DFT results

amorphous InGaZnO4 of low density (5.24 g/cm³), Zn atom (bonded to 4 O; 3.60 Å from the defect) at interstitial H (charge +1; as a hydroxyl; nearest metals Ga at 2.4 Å, Zn at 2.4 Å, In at 3.1 Å, Ga at 3.3 Å and Ga at 3.3 Å) by r²SCAN (remark: such values missed their lab check; a learned potential made the glass; the sign means little, as η is near 1) -> ⁶⁷Zn C_Q 22.6 MHz, η_Q 0.96